Computed values

PBEsol ΔSCF on r2SCAN+rVV10 geometries gives an F atom (bonded to Xe, and to Si of the surface) of intact adsorbed XeF2 on dried a-SiO2 slab with a free OH coverage of 1.4 nm⁻² and strained Si exposed at the surface (coverage 0.69 per nm²) (remark: its lab check passed, but had no case like this; one small patch, and a learned potential made the glass; the surface is metastable, as it has a lower form; at best metastable, as a reacted form is lower; less sure, as electrons probably drifted into a level that the hole pulls down) a F 1s core-electron binding energy (CEBE) from the adsorbate-free substrate's vacuum level on a scale anchored to one measured line of 692.76 eV.
PBEsol ΔSCF on r2SCAN+rVV10 geometries gives a surface F atom (bonded to Al, and to Al of the adsorbate; 0.4 Å above the adsorbate-free surface's top heavy atom) beside intact adsorbed AlMe2Cl on amorphous Al2O3 with a surface fluorine density of 7.2 nm⁻² (coverage 0.90 per nm²) (remark: its lab check passed, but had no case like this; one small patch, and a learned potential made the glass; the surface is metastable, as it has a lower form; a bond of the surface opens) a F 1s core-electron binding energy (CEBE) from the adsorbate-free substrate's vacuum level on a scale anchored to one measured line of 693.31 eV.